First-principles data

formula, symmetry, theory, net moment [μB per atom]
Fe4Pt3Ga, #139, r2SCAN, 1.60
YMoN3, #9, r2SCANh, 0.00